Calculated properties

AgHS [Aem2, orthorhombic]; HSE06+D3; theoretical lowest direct band-gap energy E_dir: 3.603 eV
GaAlInB2N5 [Cm, monoclinic], (001)-plane biaxial strain: -2.4%, cell clamped out of plane; r²SCAN; mean NN distance: 1.686 Å; minimum distance from Al to its nearest neighbors: 1.845 Å; distance from Al to its farthest first-shell neighbor: 1.879 Å
SrMg3Pd2 [P6/mmm, hexagonal]; r²SCAN; theoretical band gap: 0.00 eV
PdPbCl6 [R-3m, rhombohedral]; LDA; electron band mass: 0.33 m0
scandium monosulfide [P-6m2, hexagonal]; optB88-vdW; density of states N(E) averaged over approximately EF ± 0.2 eV: 1.405 states/eV per atom; average electron speed at the Fermi level: 2.095 10⁵ m/s
BaPdO3 [P63mc], +1.2% uniaxial strain along [11-20]; BLYP; cell volume per atom: 16.6 Å3/atom
Y2TiRh3 [P4/mmm]; LDA; density of states N(E) averaged over approximately EF ± 0.2 eV: 0.689 states/eV per atom
InGa3BP5 [R3m, rhombohedral]; r²SCAN; formation energy: -0.28 eV per atom
WAlO4 [Cmmm, orthorhombic], ε_biax = +1% in the (001) plane; HSE06; theoretical band gap: 0.00 eV
KRbTl2O2 [Cm, monoclinic], ε_biax = -2.4% in the (010) plane; TPSSh; theoretical band gap: 1.84 eV
Mo2O3 [R-3c], +1% uniaxial strain along [11-20]; optB86b-vdW; density of states N(E) averaged over approximately EF ± 0.2 eV: 0.158 states/eV per atom
LaSc5N6 [P-3m1, trigonal]; PET-MAD-S 1.6 (machine-learned potential); single-crystal elastic constant C44: 140.0 GPa; Voigt-Reuss-Hill Poisson ratio ν_VRH: 0.180; vL (polycrystal): 8.446 km/s; S-wave velocity of the polycrystalline material: 5.276 km/s; Debye temperature from elastic constants: 750.6 K
InNiF6 [R-3, rhombohedral], -1.5% axial strain in the [0001] direction; HSE06 (remark: doubtful: the run may have ended in a false, metastable or unconverged electronic or spin state); maximum site-projected spin moment: 0.909 Bohr magnetons
Cs2MoO2S2 [C2/c, monoclinic], (001)-plane biaxial strain: -3.6%, cell clamped out of plane; MACE-MPA-0 (machine-learned potential); E(ε) − E(0): 9.449 meV per atom; average in-plane normal stress (+ tensile, − compressive): -1.502 GPa
wurtzite gallium antimonide; LDA; cell volume per atom: 27.6 Å3/atom
MgV2Rh3 [P4/mmm, tetragonal]; r²SCAN; formation energy: -0.44 eV per atom
RbSrMg4 [F-43m, cubic], lattice fixed to that of BaSrMg4; PBEsol; λ: 0.403; electron mean free path at 300 K: 6.552 nm
W8Hg [I4/mmm, tetragonal], +3.6% axial strain in the [001] direction; LDA; density of states N(E) averaged over approximately EF ± 0.2 eV: 0.765 states/eV per atom; E(ε) − E(0): 19.91 meV per atom; uniaxial tensile stress (negative in compression): 10.97 GPa
Ba2BeN2 [I4/mmm], +1.5% uniaxial strain along [100], other dimensions held; DD-RSH-CAM+SOC; theoretical band gap: 2.05 eV
Sn2VS3Se3 [P3m1, trigonal], at 1 GPa; HSE06; density of states N(E) averaged over approximately EF ± 0.2 eV: 0.185 states/eV per atom; spin polarisation in the vicinity of the Fermi level: 89.85 %; maximum site-projected spin moment: 1.698 Bohr magnetons
ordered W2Al0.5Ga0.5 [Cmmm, orthorhombic]; HSE06; theoretical band gap: 0.00 eV
Fr2MoOBr5 [I4mm]; HISS; min. optical phonon freq. at Γ (imag. as negative): 15.79 cm⁻¹
4H-elemental silver [P63/mmc, hexagonal], (0001)-plane biaxial strain: +2%, cell clamped out of plane; optB88-vdW (remark: doubtful); E(ε) − E(0): 10.37 meV per atom
Co2Fe [C2/c, monoclinic]; PET-OMat-S (machine-learned potential); min. optical phonon freq. at Γ (imag. as negative): 126.0 cm⁻¹